r2SCAN-D4//ωB97X-D3(BJ) run on the gas-phase dissociative electron attachment e⁻ + TaCl4 → TaCl3 + Cl⁻ (remark: not checked against measurements; a ground state's spin is unsure) finished: thermochemical threshold at 0 K = 0.87 eV
harmonic transition-state theory on r2SCAN+rVV10//rev-vdW-DF2 run on reaction Co(CH3C(CH2)CH3)Cl* → CoCl* + CH3C(CH2)CH3* on Al/Co-terminated CoAl(110) (remark: the same calculation in rev-vdW-DF2 missed its lab check on barriers; the energy of spin polarization is rev-vdW-DF2's; the program warned about an electronic state; the saddle has no imaginary mode on a rigid slab; may be too high, as its change with spin is borrowed; the slab's lower magnetic state isn't used) finished: 300 °C reverse rate constant per site at unit coverages, log10(k/s⁻¹) = 4.2
rev-vdW-DF2 run on AlBr adsorbed on Al-terminated γ-TiAl(110) (remark: this method missed its lab check) finished: energy of adsorption (negative = exothermic) = -2.37 eV, formation energy E_f with respect to solid aluminum and gaseous HBr and H2 = -1.99 eV
r2SCAN+rVV10//rev-vdW-DF2 run on NH/δ-Ni2Si(100) (Ni-terminated, axes b < a < c) (remark: the same calculation in rev-vdW-DF2 missed its lab check) finished: E_f (vs. NH3(g), H2(g)) = 0.07 eV
DFT-HSE06 run on chlorine substituting for oxygen in amorphous InGaZnO4 with a low density of 5.24 g/cm³, O site, first shell in the undefected cell: 2 Zn at 2.02, 2.04 Å + 2 In at 2.22, 2.23 Å (remark: a learned potential made the glass; not checked against measurements; one site in one model) finished: (+/−) CTL below the CBM = -0.61 eV
PBEsol on r2SCAN geometries run on Ru-Al compound RuAl (Pm-3m), vacancy-assisted Ta migration, occupying the Al lattice site, associated with a missing Al atom (remark: not checked against measurements; activation energies built on it missed their lab check) finished: barrier to long-range 3D migration = 4.00 eV, maximum saddle-point energy of the dopant-moving jumps, with the lowest dopant–vacancy pair as zero = 4.00 eV
r2SCAN+rVV10//rev-vdW-DF2 run on W(OH)F4* → WOF4* + H* on the Si-terminated tetragonal WSi2(112) surface (remark: the same calculation in rev-vdW-DF2 missed its lab check) finished: activation energy (Ea) relative to the adsorbed reactant state = 1.72 eV
HSE06 on r2SCAN+rVV10 geometries run on a free-standing (100) film of 4 cation layers cut from body-centred tetragonal (P42/mnm) GaN, indexed on a 5.5 × 5.5 × 3.2 Å cell, bare (remark: not checked against measurements) finished: specific surface energy (mean of both faces) = 1.2 J/m², total energy with respect to the bulk wurtzite structure (space group P63mc) = 428.4 meV per cation, energy of the crystal that it was cut from relative to the bulk wurtzite (P63mc) phase = 103.4 meV per cation, abs(E_vac(top face) − E_vac(bottom face)) = 0.00 eV